Simulation summary

## Al(CH3)F2/Mo(110) adsorption system
r²SCAN+rVV10//rev-vdW-DF2 results
remark: the same calculation in rev-vdW-DF2 missed its lab check; some starts fell apart, so it may be short-lived
energy of adsorption (negative = exothermic): -2.15 eV
E_f (vs. Al(s), CH4(g), HF(g), H2(g)): -4.17 eV

## OH-terminated anatase TiO2(001) (4.7 terminal OH nm⁻²), C atom (in C6H15O3Ti; bonded to H, O and 2 C; one of 2 alike) of the adsorbed product of the step O-Ti(OiPr)3* + H2O → O-Ti(OH)(OiPr)2* + iPrOH (earlier: Ti(OiPr)4 binds at O-H and loses OiPr as iPrOH), adsorbed at an areal density of 0.78/nm²
r²SCAN ΔSCF on r²SCAN+rVV10 geometries results
remark: not checked against measurements; the real surface's full reconstruction is left out; the product may have lower forms
core-level C 1s binding-energy shift (relative to C bonded to H, O and 2 C in gaseous Ti(OiPr)4): -0.35 eV
initial-state part of the C 1s shift (relative to C bonded to H, O and 2 C in gaseous Ti(OiPr)4): 0.72 eV
final-state (screening) part of the C 1s shift (relative to C bonded to H, O and 2 C in gaseous Ti(OiPr)4): -1.07 eV

## missing O atom near the interface of amorphous Al2O3 with amorphous InGaZn4O7, d = 4.1 Å from interface 1 into a-Al2O3, local coordination 3 × Al
HISS results
remark: one site in one model; shallow levels aren't counted; the defect moves or rebonds away from this site; a lower structure may be missing
q for E_VBM ≤ E_F ≤ E_CBM in a-InGaZn4O7: 2 e

## α-cristobalite SiO2(101) with 4.9 single silanols per nm², etch step (*O)3Si(OH) + H2O(g) → (*O)2Si(OH)2 + *OH (H2O breaking the Si-O back bond), 1.63 nm² cell
ωB97M-V//r²SCAN+rVV10 results
remark: r2SCAN+rVV10 missed its lab check on barriers
activation energy E_a, referenced to the adsorbed state: 1.75 eV
TS energy relative to separated reactants: 1.09 eV
reverse activation energy: 0.71 eV